| formula | space group | case | functional | result |
|---|---|---|---|---|
| Mg3H2Cl4 | I4/mmm | - | PBE0@PBE | calculated widest gap near the Fermi level 5.716 eV; calculated gap between filled and empty levels 5.716 eV |
| alpha-BeCl2 | Ibam | Se substituting for Cl, 5% Se | HSE06@PBE | calculated widest gap near the Fermi level 4.330 eV; calculated gap between filled and empty levels 2.292 eV; net spin moment of the cell 1 μB; largest spin moment on one atom 0.370 μB |